SiBr4 (space group P21/c) by r2SCAN+rVV10 => effective mass m_n* for electrons 3° away from [101] 0.77 mₑ, m_e* along b 1.1 mₑ, effective mass m_n* for electrons 2° away from [10−1] 1.2 mₑ
monoclinic FeMoF5 (space group C2/c, no. 15) by r2SCAN+U => conduction-band effective mass at 2° from the c axis 0.72 mₑ, m_e* along b 0.86 mₑ, electron effective mass at 2° from the normal to the bc plane 2.7 mₑ
rhombohedral Gd2O3 (space group R-3c, no. 167) by r2SCAN => electron effective mass in the ab plane 0.76 mₑ, m_e*[001] 0.51 mₑ
orthorhombic KHg2(SO3)Cl3 (space group Cmc21, no. 36) by r2SCAN+rVV10 => m_e*[001] 0.94 mₑ, electron effective mass along [100] 0.95 mₑ, m_e* along b 15 mₑ
Cs2NaTl3Cl6 (space group C2/m) by r2SCAN+rVV10 => m_e* at 5° from a 0.50 mₑ, m_e* along b 0.56 mₑ, electron effective mass m_e* at 5° from the (001) normal 0.64 mₑ
monoclinic Sr4O3F2 (space group C2/m, no. 12) by r2SCAN => effective mass m_n* for electrons 14° away from [101] 0.43 mₑ, conduction-band effective mass normal to that direction 0.61 mₑ
tetragonal Rb2AgMg2F7 (space group I4/mmm, no. 139) by r2SCAN => electron effective mass in the ab plane 0.65 mₑ, m_e*[001] 1.6 mₑ
MnFeTi(PO4)3 (space group R3c) by r2SCAN+U => m_e*[001] 27 mₑ
orthorhombic SmYS2Br2 (space group Pmm2, no. 25) by r2SCAN+rVV10 => electron effective mass along [100] 0.68 mₑ, m_e*[001] 0.98 mₑ, m_e* along b 1.8 mₑ
rhombohedral Tl2MgMnO6 (space group R3, no. 146) by r2SCAN => electron effective mass in the ab plane 0.35 mₑ, m_e*[001] 0.44 mₑ
triclinic K7Cu3O8 (space group P-1, no. 2) by r2SCAN => m_e*[001] 2.1 mₑ
monoclinic RbScTiBr6 (space group C2/c, no. 15) by r2SCAN+U+rVV10 => m_e* at 6° from a 21 mₑ, m_e* along b 31 mₑ, electron effective mass m_e* at 6° from the (001) normal 41 mₑ
tetragonal RbNa2VO4 (space group I-42m, no. 121) by r2SCAN => electron effective mass in the ab plane 2.5 mₑ, m_e*[001] 2.6 mₑ
triclinic BiTiAsO5 (space group P-1, no. 2) by r2SCAN+rVV10 => effective mass m_n* for electrons 19° away from [101] 0.91 mₑ, effective mass m_n* for electrons 6° away from [10−1] 2.1 mₑ, conduction-band effective mass 5° off the ac-plane normal 2.5 mₑ
LuNpO4 (space group P4/mmm) by r2SCAN => electron effective mass in the ab plane 1.4 mₑ
monoclinic BrF4·2HF (space group Pc, no. 7) by r2SCAN+rVV10 => electron effective mass along [100] 7.2 mₑ
orthorhombic Te2I (space group Pnma, no. 62) by r2SCAN+rVV10 => m_e* along b 0.12 mₑ, m_e*[001] 0.42 mₑ, electron effective mass along [100] 1.4 mₑ
C13H12BrF3O2 (space group P21) by r2SCAN+rVV10 => m_e* at 13° from a 10 mₑ, m_e* along b 12 mₑ, electron effective mass m_e* at 13° from the (001) normal 18 mₑ
triclinic C16H20Cl2FeMnN6O2 (space group P-1, no. 2) by r2SCAN+rVV10 => electron effective mass at 5° from the b axis 0.76 mₑ, m_e* at 8° from a 8.4 mₑ
tetragonal Ba2PdIrO6 (space group I4/m, no. 87) by r2SCAN => electron effective mass in the ab plane 1.9 mₑ, m_e*[001] 2.9 mₑ
orthorhombic Ca3BiP (space group Pnma, no. 62) by r2SCAN+rVV10 => electron effective mass along [100] 0.29 mₑ, m_e*[001] 0.37 mₑ, m_e* along b 0.64 mₑ
trigonal TlZnSbF6 (space group P3, no. 143) by r2SCAN => electron effective mass in the ab plane 0.86 mₑ, m_e*[001] 0.90 mₑ
monoclinic Cs3Au2Br11 (space group P21/c, no. 14) by r2SCAN+rVV10 => electron effective mass at 24° from the normal to the bc plane 2.1 mₑ, effective mass m_n* for electrons 2° away from [10−1] 3.0 mₑ, m_e* along b 3.1 mₑ
PbNpBr6 (space group R-3) by r2SCAN+rVV10 => electron effective mass in the ab plane 4.6 mₑ, m_e*[001] 3.6 mₑ